Q: What does r²SCAN give for YGeTe3 (space group R-3)?
A: The volume is 35.3 Å³/atom.